DFT results

Ba3SrCu2Si4O14 (space group Cm) was studied in r²SCAN, where its transverse sound velocity vt of the polycrystalline aggregate equals 3.129 km/s and its θD from elastic constants equals 422.7 K.

Within PBEsol, In₂Ga₃N₃As₂ (space group Cm) is found to have a transverse sound velocity vt of the polycrystalline aggregate of 2.712 km/s and a θD from elastic constants of 353.0 K.